Calculated properties

ωB97X-D3(BJ) gives the product complex for the gas-phase protonolysis reaction ZrF4 + HBr → ZrBrF3 + HF (spin singlet) a relative entropy at 298 K and 1 bar (vs. separated reactants) of -113.4 J/(mol K) and a sum of Hirshfeld atomic charges Σq over the fragment from reactant 1 of -0.03 e.

ωB97X-D3(BJ) gives the reactant complex of the gas-phase protolysis Ta(CH3O)4(NH2) + NH3 → Ta(CH3O)3(NH2)2 + CH3OH (singlet) a relative entropy at 298 K and 1 bar (vs. separated reactants) of -153.9 J/(mol K) and a sum of Hirshfeld atomic charges Σq over the fragment from reactant 1 of -0.24 e.

ωB97X-D3(BJ) gives the reactant complex of the gas-phase ligand exchange TiCpCl3 + Zn(C2H5)2 → Ti(C2H5)CpCl2 + Zn(C2H5)Cl (spin singlet) a relative entropy at 298 K and 1 bar (vs. separated reactants) of -198.1 J/(mol K) and a sum of Hirshfeld atomic charges Σq over the fragment from reactant 1 of 0.16 e.

ωB97X-D3(BJ) gives the encounter complex for gas-phase conversion of ScHBr2 and BH3 into ScH2Br and BH2Br by ligand exchange (spin singlet) a relative entropy at 298 K and 1 bar (vs. separated reactants) of -136.5 J/(mol K), an additional inter-reactant Sc–B bond distance of 2.23 Å, a Mayer bond order for the additional inter-reactant Sc-B bond of 0.60, an additional inter-reactant Sc–H bond distance of 2.08 Å, a Mayer bond order for the additional inter-reactant Sc-H bond of 0.25 and an additional inter-reactant H–B bond distance of 1.26 Å.

ωB97X-D3(BJ) predicts that the product complex of the gas-phase ligand exchange WH(CH3)5 + SiH4 → WH2(CH3)4 + SiH3CH3 (singlet) has a relative entropy at 298 K and 1 bar (vs. separated reactants) of -163.6 J/(mol K), an additional inter-reactant W–Si bond distance of 2.67 Å, a Mayer bond order for the additional inter-reactant W-Si bond of 0.59, an additional inter-reactant W–H bond distance of 1.74 Å, a Mayer bond order for the additional inter-reactant W-H bond of 0.60 and an additional inter-reactant H–Si bond distance of 1.79 Å.

ωB97X-D3(BJ) predicts that the reactant complex of the gas-phase addition Nb((CH3)3CN)(N(CH3)2)3 + BH3 → NbH(BH2NC(CH3)3)(N(CH3)2)3 (spin singlet) has a relative entropy at 298 K and 1 bar (vs. separated reactants) of -164.0 J/(mol K), an additional inter-reactant Nb–B bond distance of 2.42 Å, a Mayer bond order for the additional inter-reactant Nb-B bond of 0.28, an additional inter-reactant Nb–H bond distance of 2.38 Å, a Mayer bond order for the additional inter-reactant Nb-H bond of 0.14 and an additional inter-reactant N–B bond distance of 1.55 Å.

ωB97X-D3(BJ) predicts that the reactant complex of the gas-phase oxidative addition Rh(EtCp)(CO) + H2S → RhH(EtCp)(SH)(CO) (spin singlet) has a relative entropy at 298 K and 1 bar (vs. separated reactants) of -154.9 J/(mol K) and a sum of Hirshfeld atomic charges Σq over the fragment from reactant 1 of -0.16 e.

ωB97X-D3(BJ) gives the prereaction complex for gas-phase formation of Mo(NH2NH)I3 and HI from MoI4 and N2H4 by protonolysis (triplet state) a relative entropy at 298 K and 1 bar (vs. separated reactants) of -173.2 J/(mol K), a sum of Hirshfeld atomic charges Σq over the fragment from reactant 1 of -0.44 e and an α minus β electron population on the first reactant's atoms of 1.97.